Computed values

Crystal, Space group, Functional, Remark, Result, experiment
RhAu₂Ga₈, #12, r2SCAN, -, CIELAB lightness L* 88; a* 0.00; CIELAB b* 4; CIELAB chroma C* 4, -
BiHfSe, #156, r2SCAN+rVV10, -, imaginary part of the interband dielectric function at 0.5 eV 0.00; imaginary part of the interband dielectric function at 0.75 eV 1.3; imaginary part of the interband dielectric function at 1 eV 23; imaginary part of the interband dielectric function at 1.25 eV 45; imaginary part of the interband dielectric function at 1.5 eV 20; imaginary part of the interband dielectric function at 2 eV 13, -
Y₂PdGa₂, #127, r2SCAN, -, number of 4p electrons per gallium atom in filled states 2.3; centroid of the occupied Ga 4p PDOS (EF = 0) -1.98 eV, -
LiPb₂GaCl₆, #146, r2SCAN shifted to the HSE06 gap + SOC, -, refractive index n (λ → ∞) 2.05; ε∞ 4.21; n at 589 nm 2.15; long-wavelength birefringence 0.024; refractive-index anisotropy at 589 nm 0.025; reciprocal dispersive power 13, -
In₃Ga₂Sn₃, #71, r2SCAN, -, number of 4p electrons per gallium atom in filled states 1.8; centroid of the occupied Ga 4p PDOS (EF = 0) -3.96 eV; number of 5s electrons per tin atom in filled states 1.6; centroid of the occupied Sn 5s PDOS (EF = 0) -6.42 eV; number of 5p electrons per tin atom in filled states 2.3; centroid of the occupied Sn 5p PDOS (EF = 0) -3.20 eV, -
ZrV2Al4, I4/mmm, r2SCAN, -, average Bader volume of Zr 16.2 Å^3; average Bader volume of V 13.7 Å^3; average Bader volume of Al 17.2 Å^3, -
Na₂Sr₂Tl, #139, r2SCAN, -, volume-specific absorption cross-section σ_abs/V of a small sphere in H₂O (400–700 nm) 62 μm²/μm³; volume-specific absorption cross-section σ_abs/V of a small sphere in H₂O (700–1350 nm) 6.5 μm²/μm³, -
NbMnPd2, P4/mmm, r2SCAN, "metallic, and in good metals electrons carry most of the heat", bulk/shear modulus ratio 2.01; speed of longitudinal sound waves 5.25 km/s; shear sound velocity 2.87 km/s; average sound speed v_avg 3.20 km/s; ΘD 385 K; minimal lattice thermal conductivity (k_min) 1.0 W m-1 K-1, -
TiNi₁₄Si, #123, r2SCAN, -, on-site magnetic moment m_Ti -0.22 Bohr magnetons, -
KSeCN, P21/c, r2SCAN+rVV10, -, elastic stiffness C46 -4.1 GPa, -
PdVTe4, Cm, r2SCAN+rVV10, -, elastic stiffness C46 -11.6 GPa, -
Sc₂Ti₃Ga₄, #14, r2SCAN, -, principal EFG component Vzz at the Sc site -1.04 ×10²¹ V/m²; EFG asymmetry parameter η at the Sc site 1; Sc quadrupolar coupling constant CQ (absolute value) 5.55 MHz; highest nuclear quadrupole resonance frequency of scandium 1.06 MHz, -
ScZn2Sn2, Cmcm, r2SCAN, -, unscreened free-electron (Drude) plasma energy 4.69 eV; minimum unscreened plasma energy over polarizations 3.60 eV; lowest plasmon energy ħω_pl 13.81 eV; −ε1/ε2 at 633 nm 0.07; αs (opaque sample) 33 %; visible light transmission (VLT) through a 10 nm film 13 %, -
Sc₂ZnGe₂, #127, r2SCAN, -, number of 3d electrons per scandium atom in filled states 2.0; centroid of the occupied Sc 3d PDOS (EF = 0) -2.05 eV; number of 3d electrons per zinc atom in filled states 9.9; centroid of the occupied Zn 3d PDOS (EF = 0) -7.64 eV; number of 4s electrons per germanium atom in filled states 1.4; centroid of the occupied Ge 4s PDOS (EF = 0) -9.25 eV, -
Ni₅Pt₇, #12, r2SCAN, -, ρλ product along the least favorable axis 11.8 ×10⁻¹⁶ Ω m²; degree of spin polarization of the current 32 %, -
PdPt₆Zn₂, #12, r2SCAN, -, mean Bader charge on palladium atoms 0.04 e; mean Bader charge on platinum atoms -0.26 e; mean Bader charge on zinc atoms 0.75 e, -
MoCuAl₂, #123, r2SCAN, -, NN Cu–Al separation 2.65 angstrom; NN Mo–Al separation 2.65 angstrom, -
Tb(IO₃)₃, #14, r2SCAN, -, ΔEf -1.07 eV atom⁻¹, Tb(IO3)3 (phase not stated): formation enthalpy = -326 kcal/mol (298 K)
Ba₂ZrSeS₃, #71, r2SCAN+rVV10, -, average Bader volume of Ba 28.5 Å^3; average Bader volume of Zr 12.1 Å^3; average Bader volume of Se 29.6 Å^3; average Bader volume of S 34.4 Å^3, -
NaSnS₂, #166, r2SCAN, -, partial DOS of Sn 5s states at EF per eV and Sn atom 0.79; partial DOS of Sn 5p states at EF per eV and Sn atom 0.029; partial DOS of S 3p states at EF per eV and S atom 0.67, -
HfAgGe, #139, r2SCAN, -, bulk elastic modulus 129 GPa, -
Mg₅TiPd₆, #65, r2SCAN, -, principal EFG component Vzz at the Ti site 1.17 ×10²¹ V/m²; EFG asymmetry parameter η at the Ti site 0.31; Ti quadrupolar coupling constant CQ (absolute value) 6.99 MHz; highest nuclear quadrupole resonance frequency of titanium 1.48 MHz, -
NaLi2CeSb2, P-3m1, r2SCAN, -, size of the spin moment per cerium atom with spin-orbit interaction included 1.05 Bohr magnetons, -
D019 Mg₃Sn, -, r2SCAN, -, partial DOS of Sn 5s states at EF per eV and Sn atom 0.042; partial DOS of Sn 5p states at EF per eV and Sn atom 0.51, -
Hf₂TaPd, #123, r2SCAN, -, real part of the dielectric function at 633 nm -9.8; imaginary part of the dielectric constant at a wavelength of 633 nm 20, -
NbMnRuIr, #216, r2SCAN, -, NN Mn–Ru separation 2.69 angstrom; NN Nb–Ir separation 2.69 angstrom; NN Nb–Ru separation 2.69 angstrom, -
K₂PbPuSe₄, #10, r2SCAN+rVV10, -, effective mass of electrons 7.60 m_e, -
LaAgAl, #189, r2SCAN, -, Al quadrupolar coupling constant CQ (absolute value) 2.73 MHz; highest nuclear quadrupole resonance frequency of aluminum 0.806 MHz, -
FrK₂TaPo₄, #121, r2SCAN+rVV10, -, energy offset between the first and second valence bands 0.18 eV, -
Ba₄Cu₃Ga, #25, r2SCAN, -, average Bader volume of Ba 33.8 Å^3; average Bader volume of Cu 30.0 Å^3; average Bader volume of Ga 34.4 Å^3, -
Y₂Cu₂Bi, #127, r2SCAN, "metallic, and in good metals electrons carry most of the heat", bulk/shear modulus ratio 1.92; speed of longitudinal sound waves 4.06 km/s; shear sound velocity 2.25 km/s; average sound speed v_avg 2.50 km/s; ΘD 266 K; minimal lattice thermal conductivity (k_min) 0.61 W m-1 K-1, -
ordered CaPt₂Ge₁.₅Si₀.₅, #115, r2SCAN, -, volume-specific absorption cross-section σ_abs/V of a small sphere in H₂O (400–700 nm) 29 μm²/μm³; volume-specific absorption cross-section σ_abs/V of a small sphere in H₂O (700–1350 nm) 4.8 μm²/μm³, -